[r²SCAN+rVV10] Al(110) with a hexagonal Si₃N₄(101̄0) overlayer, which rearranged (remark: an idealized interface; this method failed its lab check): inverse interface capacitance with frozen ions = 0.5 m²/F, added equivalent oxide thickness with frozen ions = 0.2 Å
[r²SCAN+rVV10] RuAl(110) with an Y₂O₃(110) overlayer (remark: an idealized interface; this method failed its lab check): inverse interface capacitance with frozen ions = -0.1 m²/F, added equivalent oxide thickness with frozen ions = 0.0 Å
[r²SCAN+rVV10] Al(100) with a LaOCl(001) overlayer (remark: an idealized interface; this method failed its lab check): inverse interface capacitance with frozen ions = 4.1 m²/F, added equivalent oxide thickness with frozen ions = 1.4 Å
[r²SCAN+rVV10] NiAl(110) with a MgO(100) overlayer (remark: an idealized interface; this method failed its lab check): inverse interface capacitance with frozen ions = 0.5 m²/F, added equivalent oxide thickness with frozen ions = 0.2 Å
[r²SCAN+rVV10] hexagonal Co(0001) with a cubic HfO₂(111) (distorted by relaxation) overlayer (remark: an idealized interface; this method failed its lab check): inverse interface capacitance with frozen ions = -0.6 m²/F, added equivalent oxide thickness with frozen ions = -0.2 Å
[r²SCAN+rVV10] IrO₂(110) with a LaOBr(001) overlayer (remark: an idealized interface; this method failed its lab check): inverse interface capacitance with frozen ions = 3.8 m²/F, added equivalent oxide thickness with frozen ions = 1.3 Å
[r²SCAN+rVV10] NiSi(001) with a trigonal La₂O₃(0001) overlayer (remark: an idealized interface; this method failed its lab check): inverse interface capacitance with frozen ions = -0.8 m²/F, added equivalent oxide thickness with frozen ions = -0.3 Å
[r²SCAN+rVV10] cubic NbN(100) with a MgF₂(110) overlayer (remark: an idealized interface; this method failed its lab check): inverse interface capacitance with frozen ions = -1.7 m²/F, added equivalent oxide thickness with frozen ions = -0.6 Å
[r²SCAN+rVV10] WC(101̄1) with an YScO₃(001) overlayer (remark: an idealized interface; this method failed its lab check): inverse interface capacitance with frozen ions = -0.9 m²/F, added equivalent oxide thickness with frozen ions = -0.3 Å
[r²SCAN+rVV10] Fe(110) with a cubic BN(110) overlayer (remark: an idealized interface; this method failed its lab check): inverse interface capacitance with frozen ions = -1.5 m²/F, added equivalent oxide thickness with frozen ions = -0.5 Å
[r²SCAN+rVV10] Ag(111) with a Si₂CN₄(100) overlayer (remark: an idealized interface; this method failed its lab check): inverse interface capacitance with frozen ions = -2.3 m²/F, added equivalent oxide thickness with frozen ions = -0.8 Å
[r²SCAN+rVV10] TiN(100) with a CaF₂(110) overlayer (remark: an idealized interface; this method failed its lab check): inverse interface capacitance with frozen ions = 3.6 m²/F, added equivalent oxide thickness with frozen ions = 1.2 Å
[r²SCAN+rVV10] NiAl(110) with a cubic HfO₂(110) (distorted by relaxation) overlayer (remark: an idealized interface; this method failed its lab check): inverse interface capacitance with frozen ions = 0.6 m²/F, added equivalent oxide thickness with frozen ions = 0.2 Å
[r²SCAN+rVV10] NiAl(110) with a monoclinic Al₂O₃(100) overlayer (remark: an idealized interface; this method failed its lab check): inverse interface capacitance with frozen ions = 0.4 m²/F, added equivalent oxide thickness with frozen ions = 0.1 Å
[r²SCAN+rVV10] WN(0001) with a cubic ZrO₂(111) (distorted by relaxation) overlayer (remark: an idealized interface; this method failed its lab check): inverse interface capacitance with frozen ions = -1.6 m²/F, added equivalent oxide thickness with frozen ions = -0.5 Å
[r²SCAN+rVV10] Mo₂N(101) with a LaLuO₃(111) overlayer, which rearranged (remark: an idealized interface; this method failed its lab check): inverse interface capacitance with frozen ions = 1.0 m²/F, added equivalent oxide thickness with frozen ions = 0.3 Å
[r²SCAN+rVV10] Pbca HfO2(011) on monolayer WSe2 (remark: an idealized interface; this method failed its lab check): inverse interface capacitance with frozen ions = 8.5 m²/F, added equivalent oxide thickness with frozen ions = 2.9 Å
[r²SCAN+rVV10] NiSi(001) with a rhombohedral Al₂O₃(011̄2) overlayer (remark: an idealized interface; this method failed its lab check): inverse interface capacitance with frozen ions = 0.5 m²/F, added equivalent oxide thickness with frozen ions = 0.2 Å
[r²SCAN+rVV10] P4/nmm LaOF(001) on P4/mmm TiAl(110) (remark: an idealized interface; this method failed its lab check): inverse interface capacitance with frozen ions = -0.7 m²/F, added equivalent oxide thickness with frozen ions = -0.3 Å
[r²SCAN+rVV10] α-W(110) with an Y₂O₃(110) overlayer (remark: an idealized interface; this method failed its lab check): inverse interface capacitance with frozen ions = 0.2 m²/F, added equivalent oxide thickness with frozen ions = 0.1 Å
[r²SCAN+rVV10] graphene with a cubic ZrO₂(111) (distorted by relaxation) overlayer (remark: an idealized interface; this method failed its lab check): inverse interface capacitance with frozen ions = 12.1 m²/F, added equivalent oxide thickness with frozen ions = 4.2 Å
[r²SCAN+rVV10] RuO₂(100) with a SrTiO₃(110) (distorted by relaxation) overlayer (remark: an idealized interface; this method failed its lab check): inverse interface capacitance with frozen ions = 1.4 m²/F, added equivalent oxide thickness with frozen ions = 0.5 Å
[r²SCAN+rVV10] P-3m1 Mg(OH)2(0001) on Fm-3m CoSi2(111) (remark: an idealized interface; this method failed its lab check): inverse interface capacitance with frozen ions = 4.0 m²/F, added equivalent oxide thickness with frozen ions = 1.4 Å
[r²SCAN+rVV10] Cu(111) with a TeO₂(100) overlayer (remark: an idealized interface; this method failed its lab check): inverse interface capacitance with frozen ions = -1.0 m²/F, added equivalent oxide thickness with frozen ions = -0.3 Å